DFT results

## monoclinic HfO₂, (La_Hf–C_O) defect complex, O site surrounded by 3 Hf atoms averaging 2.08 Å away, m_tot(q = +2) = 1 μB, m_tot(q = +1) = 2 μB, q = +2 not in its ground-state configuration
r²SCAN results
remark: it has rearranged away from the named sites; one charge is never the lowest (negative U); such barriers missed their lab check, and real ones can be far lower
activation barrier for capture of an electron at charge +2, Marcus model: 0.53 eV